We ran rVV10 on a neutral Nb vacancy in NbS2F2 (P-1) (30-atom cell) and found that its total magnetization of the cell is 1 μB and its maximum local spin moment is 0.271 μB.
When a neutral In vacancy (site 4 of 6) in In6PAs2Sb3 (Cm) (24-atom cell, from the pure elements) is calculated with BEEF-vdW (remark: doubtful: it includes the strain energy of another functional's geometry), the ΔE_f is 2.33 eV.
When a neutral platinum-on-germanium antisite defect in Pt5NiGeSi2 (C2) (36 atoms per supercell, pure elements as reference) is calculated with DFT (PBEsol) (remark: doubtful), the ΔE_f is 2.04 eV.
We ran HISS on KAuCdS2(010) (P2/c) (t_film = 10.7 Å) and found that its CBM depth below vacuum is 2.33 eV.